* amorphous InGaZnO4, In atom (bonded to 6 O; to 5 O without the defect; 3.80 Å from the defect) at interstitial H (charge -1; as H on metal; nearest metals Ga at 1.6 Å, Zn at 1.8 Å, Zn at 2.9 Å, Ga at 3.1 Å and Zn at 3.5 Å): r²SCAN (remark: such values missed their lab check, which had only other elements; a learned potential made the glass; usually not the lowest form at this charge; includes a lasting rearrangement of the glass) quadrupole coupling C_Q of ¹¹⁵In 177 MHz, field-gradient asymmetry η 0.57